Formula & Space group & Functional & Result & measured \\
\hline
CS2 & C2/c & r2SCAN+D3(BJ) & volumetric mass density 1.592 g/cm^3; average nearest-neighbor distance 1.552 Å; unit-cell parameter a 8.006 Å; cell parameter along the b axis 7.970 Å; lattice parameter c 5.824 Å; conventional unit-cell parameter β 121.3 ° & CS2 (phase not stated): density 1.5539 g/cm³ (157.5 K) \\
NbRhCu & I4mm & r²SCAN & volumetric mass density 9.804 g/cm^3; average nearest-neighbor distance 2.668 Å; unit-cell parameter a 3.274 Å; lattice parameter c 8.195 Å; average of the 10 shortest interatomic distances from the Cu site 2.703 Å & - \\